Simulation summary

fluorine-functionalized amorphous SiO2 at a coverage of 4.1 F/nm², reaction RuCp2 → Ru(C5H5)* + C5H5* (opening one of the surface's Si-O bonds; RuCp2 = bis(cyclopentadienyl)ruthenium), cell footprint 1.45 nm², gas pressure set to 10 Pa
functional: transition-state theory on rev-vdW-DF2//r²SCAN+rVV10
remark: this method missed its lab check on sticking probabilities; one patch of a glass that a learned potential made; the slab has a lower form
Arrhenius activation energy for reaction from the adsorbed state (250 °C): 3.35 eV
lg(k/s⁻¹) for the reaction starting from the adsorbed state, 250 °C: -19.7
log10(k_rev/s⁻¹) at 250 °C: 11.4
log₁₀ of the forward reaction rate per surface site (s⁻¹) at 250 °C, back reaction ignored: -27.6

amorphous HfO2 with 6.7 OH per nm², reaction O-H* + HfCl4 → O-HfCl3* + HCl at a full inhibitor layer of methanethiol (bound by MeSH + OH* → CH3S* + H2O; 3.3 per nm²), 1.19 nm² cell, gas at 10 Pa
functional: transition-state theory on ωB97M-V//r²SCAN+rVV10
remark: not checked against measurements; one patch of a glass that a learned potential made; with estimated vibrations
Arrhenius activation energy for reaction from the adsorbed state (250 °C): 0.56 eV
lg(k/s⁻¹) for the reaction starting from the adsorbed state, 250 °C: 7.7
log10(k_rev/s⁻¹) at 250 °C: 7.2
Arrhenius activation energy for desorption of the gaseous product at 250 °C: 0.27 eV
log10 k_des (k_des in s⁻¹) for the gaseous product at 250 °C: 11.6
decadic logarithm of the reaction probability per incident molecule at 250 °C: 0.0

TiN(100) (clean surface), reaction C2H6ClSi* → CH3* + CH3ClSi* at a full inhibitor layer of dichlorodimethylsilane (bound by SiMe2Cl2 → SiC2H6Cl* + Cl*; 1.7 per nm²), simulation cell cross-section 1.78 nm²
functional: optB88-vdW//r²SCAN+rVV10
remark: r2SCAN+rVV10 missed its lab check on layers' densities and losses; the products may lie far above their lowest places
heat of reaction at the DFT energy level (ΔE), to adsorbed products: 1.33 eV

bare tungsten(110), reaction [C6H5N]H* + LaCp3 → [C6H5N]La(C5H5)2* + CpH (LaCp3 = tris(cyclopentadienyl)lanthanum) at a full inhibitor layer of aniline (bound by aniline → C6H6N* + ½ H2; 2.7 per nm²), cell footprint 1.48 nm², gas pressure set to 10 Pa
functional: transition-state theory on r²SCAN+rVV10
remark: not checked against measurements; with estimated vibrations
log10 of the net rate per site in s⁻¹ at 150 °C, ignoring competing reactions: -6.4
log10 of the net rate per site in s⁻¹ at 250 °C, ignoring competing reactions: -4.8
log10 of the net rate per site in s⁻¹ at 350 °C, ignoring competing reactions: -4.4

bare ruthenium(0001), RuO4 adsorbed on a full inhibitor layer of (dimethylamino)dimethyl(octyl)silane (bound by SiMe2(nOct)(NMe2) → SiC12H28N* + ½ H2; 1.9 per nm²), cell footprint 1.57 nm², gas pressure set to 10 Pa
functional: transition-state theory on r²SCAN+rVV10
remark: not checked against measurements; the adsorbed precursor is ionized, so this holds only at about one per cell; the inhibitors move aside, over an unknown barrier; with estimated vibrations
log10 θ_mol,eq (fractional, non-reactive) at 250 °C: -0.9